{"compound": "In3Al2P3As2", "space_group": "R3m", "system": "at 1.5 GPa", "method": "PBE0", "computed band gap [eV]": 2.2}
{"compound": "KLaO2", "space_group": "#194", "method": "MACE-MPA-0 (machine-learned potential)", "bulk modulus [GPa]": 63}